First-principles data

RPBE on rescaled rev-vdW-DF2 geometries gives substitutional H at a site 1.8 Å below the Rh(100) surface (vacancy formation included, H at the side of the vacancy) (remark: the same calculation in rev-vdW-DF2 missed its lab check on pure metals) a substitution energy (H taken from gaseous ½ H2, Rh returned to solid Rh) of 1.08 eV and a segregation energy (from the like site 3.7 Å deep, negative if this site is favored) of -0.68 eV.

RPBE on r2SCAN geometries gives Ge_Ni substitutional defect in amorphous Ni50Ta50 (mean across local environments, one per site) (remark: not checked against measurements; a learned potential made the glass; only 2 sites gave a value) a substitution energy (against bulk Ge and bulk Ni) of 0.01 eV.